{"compound": "GaN", "system": "vacancy–S defect pair (V_Ga–S_N), charge -1, spin 1/2, about C1 symmetry, nucleus: Ga with 4 N at 1.93 to 1.95 Å, 1.93 Å from the atom with the most spin", "method": "r2SCAN on HSE06 geometries", "remark": "the isotropic part lacks core polarization; in a test radical the isotropic part was over 25% off the all-electron value", "A_iso(⁶⁹Ga) [MHz]": -107, "b(⁶⁹Ga) (axial hf term, A∥ = a + 2b) [MHz]": 1.25}